Simulation summary

HSE06 predicts that a Mo interstitial (Mo_i) in rhombohedral lanthanum aluminum oxide (Δμi = 0 for all elements, relative to the elemental phases) (remark: a lower state may be missing; a hybrid suits this metal reservoir poorly; not checked against measurements) has a ΔEf(q = -2) with the Fermi energy at the VBM of 19.86 eV.

r2SCAN+rVV10 with HSE06 band edges predicts that a P interstitial (P_i) in orthorhombic GeAsSe (Pnna, No. 52) (growth conditions chosen to minimise the dopant's formation energy, P chemical potential 0 eV referenced to the element) (remark: a lower state may be missing; the guest may have taken a host atom's site; not checked against measurements) has a ΔEf(q = +1) with the Fermi energy at the VBM of 1.03 eV.